First-principles data

| formula | case | method | remark | activation barrier [eV] | reverse barrier (from the adsorbed products) [eV] |
|---|---|---|---|---|---|
| amorphous SiO2 with 4.1 OH per nm² | reaction O-H* + O-SnI3* → (O)2SnI2* + HI (later ligand exchange; following O-H* + SnI4 → O-SnI3* + HI; the grafted Sn is bonded to one O of the surface), 1.45 nm² cell | rev-vdW-DF2//r²SCAN+rVV10 | r2SCAN+rVV10 missed its lab check on barriers; one patch of a glass that a learned potential made | 1.46 | 0.38 |